The reaction O-H* + Hf(NO3)4 → O-Hf(NO3)3* + HNO3 at a full inhibitor layer of acetic acid (bound by AcOH + OH* → C2H3O2* + H2O; 3.4 per nm²) on amorphous SiO2 with 4.1 OH/nm² (1.45 nm² surface unit cell, gas-phase pressure of 10 Pa) was studied in transition-state theory on r²SCAN+rVV10 (remark: not checked against measurements; one patch of a glass that a learned potential made; the slab has a lower form; with estimated vibrations), where its common logarithm of the net per-site reaction rate in s⁻¹ at 150 °C, competition from other reactions ignored equals -6.3, its common logarithm of the net per-site reaction rate in s⁻¹ at 250 °C, competition from other reactions ignored equals -4.7 and its common logarithm of the net per-site reaction rate in s⁻¹ at 350 °C, competition from other reactions ignored equals -4.5.

Within transition-state theory on r²SCAN+rVV10, the reaction [C5H9O2]* + Hf(NMe2)4 → NMe2* + [C5H9O2]Hf(NMe2)3 (Hf(NMe2)4 = tetrakis(dimethylamido)hafnium) at a full inhibitor layer of pivalic acid (bound by tBuCOOH + NH2* → C5H9O2* + NH3; 3.4 per nm²) on amorphous Si3N4 with 4.3 NH2 and 4.3 NH per nm² (1.16 nm² cell, gas at 10 Pa) (remark: not checked against measurements; from a constrained structure, not a true saddle; its edge-sharing tetrahedra may be unusually reactive; one patch of a glass that a learned potential made; other bonds change too; the final products' energy is unknown; the slab has a lower form; with estimated vibrations) is found to have a common logarithm of the net per-site reaction rate in s⁻¹ at 150 °C, competition from other reactions ignored of -67.1, a common logarithm of the net per-site reaction rate in s⁻¹ at 250 °C, competition from other reactions ignored of -55.6 and a common logarithm of the net per-site reaction rate in s⁻¹ at 350 °C, competition from other reactions ignored of -47.7.